Calculated properties

compound	symmetry	theory	result
SbBr4Cl	Pmmn, orthorhombic	r2SCAN+D4	density 3.69 g/cm³
SrZnPH	P4/nmm, tetragonal	PBE	magnetic moment 0.00 μB per atom
Nb6InSn	Pm-3, cubic	PBE	formation energy -0.07 eV per atom
Ca3B2O4F4	C2, monoclinic	r2SCAN+rVV10	formation energy -3.54 eV per atom